free-standing 2H-MoS₂ monolayer with F at the S site | HSE06 (remark: not checked against measurements) | formation energy when neutral (from F2 gas and α-S) -0.34 eV
dissociative electron capture by gaseous TiF₂ to give TiF + F⁻ | CCSD(T)//ωB97X-D3(BJ) (remark: not checked against measurements) | thermochemical threshold energy at 0 K 3.24 eV